a-SiO2 with an OH site density of 4.1 sites/nm², reaction OH* + AcOH → OAc* + H2O (AcOH = acetic acid), at a gas pressure of 10 Pa, in a 1.45 nm² simulation cell
functional: transition-state theory on ωB97M-V//r2SCAN+rVV10
remark: r2SCAN+rVV10 missed its lab check on sticking probabilities; one patch of a glass that a learned potential made; the slab has a lower form
Arrhenius activation energy of the reaction from the adsorbed state (250 °C): 1.06 eV
log10 of the rate constant of the reaction from the adsorbed state in s⁻¹ (250 °C): 2.0
log10 of the reverse rate constant in s⁻¹ (250 °C): 5.9
log10 of the reaction probability per collision (250 °C): -6.6